First-principles data

1. β-SiC, aluminum-boron pair (AlSi–BSi), 3C polytype, charge -1, spin 1/2, about Cs symmetry, nucleus: C with 3 Si at 1.85 to 1.87 Å and 1 Al at 1.98 Å, 3.39 Å from the atom with the most spin: r2SCAN on HSE06 geometries net spin within the atom's Voronoi cell 0.031 electrons
2. MoSi2 (space group I4/mmm), B migration by the interstitial mechanism, in the fastest direction, along [001], under 1 bar each of B2H6 and H2, as if the solution stayed dilute and no compound formed: r2SCAN+rVV10 + harmonic transition-state theory on rescaled r2SCAN geometries and vibrations (remark: not checked against measurements) log₁₀[Φ/(atoms m⁻¹ s⁻¹)] at 100 °C -31.1, log₁₀[Φ/(atoms m⁻¹ s⁻¹)] at 400 °C -4.9, log₁₀[Φ/(atoms m⁻¹ s⁻¹)] at 800 °C 7.5
3. N adatom on Rh(111): transition-state theory on r2SCAN+rVV10 with PBEsol's prefactor (remark: this method missed its lab check on barriers; the slab's magnetism may be an artefact) per-path rate constant for hopping in the lowest-barrier direction at 25 °C 2.0 s⁻¹, per-path rate constant for hopping in the lowest-barrier direction at 100 °C 730 s⁻¹, per-path rate constant for hopping in the lowest-barrier direction at 250 °C 600000 s⁻¹, per-path rate constant for hopping in the lowest-barrier direction at 400 °C 2.5e+07 s⁻¹
4. amorphous In<sub>2</sub>O<sub>3</sub> (a-In<sub>2</sub>O<sub>3</sub>), nearest metal to an H on metal at an O vacancy holding two H (charge 0): HSE06 on r2SCAN geometries (remark: such values missed their lab check, which had only other elements; a learned potential made the glass; some sites aren't minima in HSE06; some sites include a lasting rearrangement of the glass) average absolute ¹¹⁵In quadrupole coupling constant C_Q over 14 sites occupied by In 271 MHz, ¹¹⁵In nuclear quadrupole coupling constant C_Q (absolute value, minimum over 14 indium sites) 146 MHz, largest absolute ¹¹⁵In quadrupole coupling constant C_Q among 14 sites where the atom is In 489 MHz, 1σ spread in the magnitude of C_Q(¹¹⁵In) across 14 In sites 88 MHz, site-averaged ¹¹⁵In quadrupolar coupling magnitude abs(C_Q) over 4 sites bonded to 4 O and 1 H 291 MHz, site-averaged ¹¹⁵In quadrupolar coupling magnitude abs(C_Q) over 6 sites bonded to 5 O and 1 H 278 MHz
5. tetragonal N1 Ti2 (space group P4<sub>2</sub>/mnm), interstitial bromine diffusion, at the highest saddle for diffusion along [001], Br next to 6 Ti and 6 N: r²SCAN (remark: rough, from a coarse k-mesh) relaxation volume 15.6 Å³
6. pristine (0001) facet of α-phase Al<sub>2</sub>O<sub>3</sub>, F atom (bonded to Al of the surface; F-surface Al 1.64 Å) of the adsorbed product of the step WF5* → WF4* + F* (earlier: WF6 dissociates at its bond to F), coverage 0.73 per nm²: HSE06 ΔSCF on r2SCAN+rVV10 geometries (remark: not checked against measurements; the product may have lower forms) F 1s core-level shift (CLS) from the line of F bound to W in gas-phase WF<sub>6</sub> -4.07 eV
7. CH<sub>3</sub>OH* dissociation into CH<sub>3</sub>* and OH* on Mo(110) with 1.8 preadsorbed CH<sub>2</sub>CHCHCH<sub>2</sub> per nm², 1.12 nm² cell: optB88-vdW//rev-vdW-DF2 (remark: the same calculation in rev-vdW-DF2 missed its lab check on clean surfaces' barriers; the layer has a lower arrangement that the search missed; any barrier to entering the layer is left out) energy of the activated complex relative to the reactant in the gas phase 0.18 eV
8. interstitial O near the interface of amorphous Al2O3 on monolayer MoS2, 5.5 Å into the amorphous Al2O3 from interface 1, bonded to 2 Al + 1 O at charge +1, bonded to 3 Al at charge -2: TASK (remark: one site in one model; a metastable level in HSE06; the glass itself may hold the carrier; not converged with the cell's size; its depth differs with its charge; the same calculation in HSE06 missed its lab check) -1/-2 transition energy above the valence-band top of single-layer MoS<sub>2</sub> 0.62 eV